First-principles data

DFT-LDA run on zinc blende GeSn(110), 6.5 Å film, hydrogen-capped finished: ionization potential = 4.7 eV
GGA-PBEsol run on zincospiroffite (O8Te3Zn2), (001) surface, 5.8 Å film finished: ionization potential = 5.9 eV
GGA-PBEsol run on orthorhombic As3Ga2In(100) (Imm2), 10.2 Å film finished: ionization potential = 4.9 eV
vdW-DF-cx run on rhombohedral GaInTe2(11-20) (R-3m), 4.3 Å film finished: ionization potential = 5.3 eV
GGA-PBE run on anatase-type zirconium dioxide(110), 4.3 Å film finished: ionization potential = 5.3 eV
r²SCAN+D3(BJ) run on rhombohedral InN2Sc(11-20) (R-3m), 14.8 Å film finished: ionization potential = 4.3 eV
HSE06@PBE run on rhombohedral K4P2Zn(11-20) (R-3m), 5.7 Å film finished: ionization potential = 2.5 eV
HSE06 hybrid DFT run on monoclinic O5TaV(010) (P2_1/m), 3.7 Å film finished: ionization potential = 7.9 eV
DFT-LDA run on wurtzite indium nitride(10-10), 6.1 Å film finished: ionization potential = 5.4 eV
GGA-PBE run on CaCN2 (R-3m), (11-20) surface, 5.6 Å film finished: ionization potential = 4.1 eV
HSE06@PBE run on LaSi2NbO8 (I-4m2), (100) surface, 10.4 Å film finished: ionization potential = 8.1 eV
GGA-PBE run on stishovite (silica), (110) surface, 12.0 Å film finished: ionization potential = 8.0 eV; vs experiment: SiO2 (amorphous): ionisation energy = 9.4 eV